First-principles data

According to HSE06 (partly with r2SCAN force constants) + T-matrix and Boltzmann transport, aluminum-site germanium in wurtzite AlN [#186] (defects of charge -1 at 1×10²⁰ cm⁻³, 300 K, single-mode relaxation time approximation, no scattering by free electrons or holes) (remark: the same calculation in r2SCAN missed its lab check on dopants that give free carriers; the defect's scattering is probably a little low) has a frequency at which the cumulative κL reaches 50% of its total of 5.7 THz and a phonon mean free path at 50% cumulative thermal conductivity of 59 nm.
According to HSE06 (partly with r2SCAN force constants) + T-matrix and Boltzmann transport, zinc-site silicon in GaInO4Zn [#160] (ordered cell, defect charge +2, defect density 1e20 cm⁻³, relaxation time approximation at 300 K, scattering by free carriers not included) (remark: the same calculation in r2SCAN missed its lab check on dopants that give free carriers; the defect's scattering is probably a little low; the real, disordered material conducts heat much less well) has a frequency at which the cumulative κL reaches 50% of its total of 1.4 THz and a phonon mean free path at 50% cumulative thermal conductivity of 240 nm.
According to r2SCAN + T-matrix and Boltzmann transport, aluminum-site carbon in zinc blende AlAs (1 × 10²⁰ cm⁻³ neutral defects, each with 1 unpaired spin, at 300 K within the RTA) (remark: this method missed its lab check; leaves out scattering by the defect's spin or reorientation; the change in the bonds probably reaches beyond the atoms calculated) has a frequency at which the cumulative κL reaches 50% of its total of 2.0 THz and a phonon mean free path at 50% cumulative thermal conductivity of 250 nm.
According to HSE06 (partly with r2SCAN force constants) + T-matrix and Boltzmann transport, C on P's site in zinc-blende BP [F-43m] (charge -1, no free-carrier scattering, 1e20 defects/cm³, 300 K, relaxation-time approximation) (remark: the same calculation in r2SCAN missed its lab check on dopants that give free carriers; from a small supercell, whose images affect the defect strongly) has a frequency at which the cumulative κL reaches 50% of its total of 4.9 THz and a phonon mean free path at 50% cumulative thermal conductivity of 720 nm.